Calculations on Ti3IrAgIn3 (P-6) with GGA-PBEsol yield an enthalpy of formation of -0.3 eV atom⁻¹.
Calculations on KBaV2O6 (Fm-3m) with r²SCAN yield an enthalpy of formation of -2.7 eV atom⁻¹.
With BEEF-vdW, we obtain for AuInO2 (R-3m) an enthalpy of formation of -1.0 eV atom⁻¹.
Calculations on Cd3In2GaAs3S3 (Cm) with r²SCAN yield an enthalpy of formation of -0.6 eV atom⁻¹.
With SCAN+rVV10, we obtain for CaY2AlO (P4/mmm) an enthalpy of formation of -1.5 eV atom⁻¹.
Calculations on BaCuInSn2 (Imm2) with PET-MAD-S 1.6 (machine-learned potential) yield an enthalpy of formation of -0.5 eV atom⁻¹.
With r²SCAN, we obtain for Mg3ZnO4 (P3m1) an enthalpy of formation of -2.6 eV atom⁻¹.
Calculations on Li5Ag (P-62m) with r²SCAN yield an enthalpy of formation of -0.1 eV atom⁻¹.
Calculations on GeSSe (I2_12_12_1) with rSCAN yield an enthalpy of formation of -0.4 eV atom⁻¹.
With r²SCAN+rVV10+SOC, we obtain for HgPb2I2Cl2 (Cm) an enthalpy of formation of -0.9 eV atom⁻¹.
With TM, we obtain for Pb4CdSe5 (I4/m) an enthalpy of formation of -0.5 eV atom⁻¹.
Calculations on LaSnSbO6 (P312) with GGA-PBEsol yield an enthalpy of formation of -2.2 eV atom⁻¹.
Calculations on PtTiCuAl3 (Pmm2) with HSE06 yield an enthalpy of formation of -0.5 eV atom⁻¹.
Calculations on ZnAl4As4Se (R3m) with LAK (remark: doubtful: it includes the strain energy of another functional's geometry) yield an enthalpy of formation of -0.6 eV atom⁻¹.
Calculations on La4AuGa (P4/mmm) with WC yield an enthalpy of formation of -0.4 eV atom⁻¹.
With TM, we obtain for HfTiCu (I4mm) (remark: doubtful: it includes the strain energy of another functional's geometry) an enthalpy of formation of -0.1 eV atom⁻¹.
With OFR2, we obtain for Y2Si2O7 (Fd-3m) an enthalpy of formation of -3.2 eV atom⁻¹.
Calculations on BaCdPt2Ga (I-4m2) with r²SCAN yield an enthalpy of formation of -0.7 eV atom⁻¹.
With GGA-PBEsol, we obtain for La2LuO3 (P-3m1) an enthalpy of formation of -3.0 eV atom⁻¹.
Calculations on ZrNb2C2 (R-3m) with GGA-PBEsol yield an enthalpy of formation of -0.7 eV atom⁻¹.
Calculations on CaSnF6 (P312) with r²SCAN yield an enthalpy of formation of -3.3 eV atom⁻¹.
With RPA@r²SCAN, we obtain for AgAlS2 (R-3m) an enthalpy of formation of -1.0 eV atom⁻¹.
Calculations on BaCoF6 (R-3m) with r²SCAN yield an enthalpy of formation of -2.8 eV atom⁻¹.
With GGA-PBEsol, we obtain for LaNbGe (P4/nmm) an enthalpy of formation of -0.6 eV atom⁻¹.
Calculations on PbZn3Se2Te2 (Amm2) with PET-OMAD-S (machine-learned potential) yield an enthalpy of formation of -0.4 eV atom⁻¹.
With PET-OMat-S (machine-learned potential), we obtain for SrMgAgSn2 (I-4m2) an enthalpy of formation of -0.4 eV atom⁻¹.
With SevenNet-l3i5 (machine-learned potential), we obtain for LiSrAs (P-6m2) an enthalpy of formation of -1.0 eV atom⁻¹.
With AM05, we obtain for CaRh2B2 (Fddd) (remark: doubtful: it includes the strain energy of another functional's geometry) an enthalpy of formation of -0.6 eV atom⁻¹.
Calculations on Rh7Pt (Fm-3m) with LDA+SOC (remark: doubtful: it includes the strain energy of another functional's geometry) yield an enthalpy of formation of 0.0 eV atom⁻¹.
With GGA-PBEsol, we obtain for ZrNbAl3Ga (R3m) an enthalpy of formation of -0.4 eV atom⁻¹.
With LDA, we obtain for NaAgS (Cmme) an enthalpy of formation of -0.6 eV atom⁻¹.
Calculations on MgScCu2Ga2 (P-3m1) with PET-OMAD-S (machine-learned potential) yield an enthalpy of formation of -0.4 eV atom⁻¹.